Calculated properties

We ran r2SCAN+rVV10 on Ba2MgZnBi4 in I-4m2 and found that its unscreened free-electron (Drude) plasma energy is 3.58 eV, its minimum Drude plasma frequency over polarization directions is 0.30 eV, its lowest plasmon energy ħω_pl is 1.59 eV, its transparency window width above the plasmon energy is 0.00 eV, its total solar absorptance of an opaque surface is 53 % and its fraction of daylight transmitted by a 10-nm-thick film is 42 %. When MnPd10 in C2/m is calculated with DFT (r2SCAN), the elastic stiffness constant C11 is 267 GPa, the elastic stiffness constant C12 is 153 GPa, the elastic stiffness constant C13 is 110 GPa, the elastic stiffness constant C22 is 225 GPa, the elastic stiffness constant C23 is 151 GPa and the elastic stiffness constant C33 is 268 GPa. We ran DFT (r2SCAN) on La3Ni2In3 in P-62m and found that its interband contribution to ε_2 at 3 eV is 14 and its interband contribution to ε_2 at 5 eV is 5.5. When Cs2Th(PO4)2 in #141 is calculated with r2SCAN shifted to the HSE06 gap, the E_onset (direct absorption, α = 1/μm) is 6.68 eV, the computed absorption edge offset above E_g is 1.20 eV, the E_onset (direct absorption, α = 10/μm) is 6.85 eV, the α_direct at λ = 589 nm is 0.00 per μm and the ideal solar cell efficiency for a 0.5 μm thick absorber with direct absorption only is 0.0 %. We ran DFT (r2SCAN) on Sc4Ga2S in #12 and found that its electric field gradient (EFG) V_zz at gallium nuclei is -2.29 ×10²¹ V/m², its quadrupole asymmetry parameter for gallium is 0.73, its magnitude of the Ga quadrupole coupling constant is 9.46 MHz, its highest-frequency Ga NQR line is 5.14 MHz, its electric field gradient (EFG) V_zz at sulfur nuclei is -1.26 ×10²¹ V/m² and its quadrupole asymmetry parameter for sulfur is 0.78. We ran r2SCAN+rVV10 shifted to the HSE06 gap on Rb3NdTm2Te6 in #12 and found that its index of refraction at 589 nm for light polarized perpendicular to the ab-plane is 2.56, its refractive index along the b axis at 589 nm is 2.84 and its refractive index n_a at 589 nm is 2.84. When La6CoRh2Pd in #146 is calculated with DFT (r2SCAN), the reflectance at 450 nm is 50 %, the reflectance at 550 nm is 51 %, the reflectance at 633 nm is 52 % and the reflectance at 650 nm is 53 %. When BaNiRuP2 in #119 is calculated with DFT (r2SCAN), the μ_0M_s is 0.064 T and the spin polarization at the Fermi level is 26 %. When Zn2(TeO3)F2 in Pnma is calculated with DFT (r2SCAN), the pressure derivative of the band gap is 3.0 meV/GPa, the computed volume deformation potential of the band gap a_V is -0.24 eV, the computed change in the smallest direct energy gap per unit volumetric strain is -0.93 eV and the hydrostatic bulk modulus is 81.2 GPa. We ran r2SCAN+rVV10 on Cs3La2YTe6 in #12 and found that its atomic volume is 41.5 A^3/atom. When Sc2AuIn in #225 is calculated with DFT (r2SCAN), the ω_p is 4.08 eV, the √⟨v_F²⟩ is 5.00 ×10⁵ m/s and the ρ_0λ product is 15.4 ×10⁻¹⁶ Ω m². We ran DFT (r2SCAN) on Ta3WMn4 in #47 and found that its total DOS at the Fermi energy calculated with SOC is 0.31 per eV per atom and its E_coh with spin-orbit coupling is 5.42 eV atom⁻¹.